Crystal & Symmetry & Method & Remark & Result & measured \\
\hline
Sc2W3N6 & Cm & r2SCAN meta-GGA & - & ΔH$_f$ -1.14 eV atom⁻¹ & - \\
magnesium nickel arsenide MgNi$_5$As$_4$ & C2/m & r²SCAN+rVV10 & - & ΔH$_f$ -0.28 eV atom⁻¹ & - \\
sodium niobium oxide NaNbO$_3$ & I$\bar{4}$2d & r2SCAN meta-GGA & - & ρ 3.84 g/cc; decomposition energy (negative if stable) 114 meV atom⁻¹; cohesive energy of the solid 5.83 eV atom⁻¹ & NaNbO3 (orthorhombic, Pbcm): density 4.55 g/cm³ \\
GdNbSiN$_4$ & Pnma & r2SCAN meta-GGA & the magnetic order is undecided & total magnetic moment per atom 0.00 Bohr magnetons per atom & - \\
lithium zinc scandium sulfide LiZn$_2$ScS$_4$ & R3m & HSE06 hybrid DFT & - & calculated direct band gap 3.05 eV & - \\
Sr$_2$ZnSiS$_5$ & Pnma & r2SCAN meta-GGA & - & average volume per atom 23.5 Å3/atom & - \\
(001) MoSi2-type OsAl$_2$ surface & - & r2SCAN meta-GGA & - & electron work function 3.06 eV & - \\
TiGe$_2$N$_4$ & P$\bar{3}$m1 & r²SCAN+rVV10 & - & ΔH$_f$ -0.69 eV atom⁻¹ & - \\
gadolinium aluminum oxide GdAlO$_2$ & P2$_1$/c & r2SCAN meta-GGA & - & ΔH$_f$ -3.01 eV atom⁻¹ & - \\
Mo19O48 & P2 & r²SCAN+U & - & ΔH$_f$ -1.92 eV atom⁻¹ & - \\
FePdPt$_6$ intermetallic & Fm$\bar{3}$m & r2SCAN meta-GGA & - & bulk modulus 248 GPa & - \\
zirconium titanium tantalum nitride ZrTi$_3$TaN$_5$ & R3m & r2SCAN meta-GGA & - & ρ 7.91 g/cc; decomposition energy (negative if stable) 46 meV atom⁻¹; cohesive energy of the solid 6.95 eV atom⁻¹; electronic DOS g(E$_F$) 0.32 per eV per atom & - \\